DFT results

## monoclinic LaTaO4 (P21/c)
r2SCAN meta-GGA results
remark: doubtful: it includes the strain energy of another functional's geometry
E − E(Pbca): -11.80 meV per atom